First-principles data

CaAuAl (100) surface [P4/nmm], 10.7 Å film
functional: HSE06
density of electronic states g(E) within roughly 0.2 eV on either side of the Fermi level: 0.462 states/eV per atom

MgMnZn₆ (010) surface [Amm2], 12.4 Å film
functional: PBEsol
average nearest-neighbor distance: 2.541 Å
slab thickness d between the centres of the outermost atoms: 11.59 Å
minimum distance between any two atoms: 2.436 Å